Computed values

[r2SCAN meta-GGA] Sb4Te3 in #166, substitutional Zr impurity at the Sb site (6-fold site), 1 of 16 replaced: unit-cell parameter a = 4.302 angstrom, average of the 6 shortest interatomic distances from the doping site = 2.943 angstrom, atomic volume change ΔΩ/Ω0 = 0.550 %
[GGA-PBEsol] Li3YAs2, thin film exposing the (10-10) face, ~11 Å thick, indexed on the ordered crystal's axes: unit-cell parameter a = 4.191 angstrom, unit-cell parameter b = 6.694 angstrom, mean distance to the closest neighbouring atom = 2.569 angstrom, out-of-plane distance between the outermost atoms = 10.13 angstrom
[r2SCAN meta-GGA] Sr2Au6Zn3 in R-3c: unit-cell parameter a = 8.461 angstrom, unit cell dimension c = 21.78 angstrom
[r2SCAN meta-GGA] Ta8Pd in I4/mmm: unit-cell parameter a = 9.690 angstrom, unit cell dimension c = 3.380 angstrom, crystal density = 16.26 g/cm^3, mean distance to the closest neighbouring atom = 2.833 angstrom, average distance between Ta and its 8 nearest neighbours = 2.841 angstrom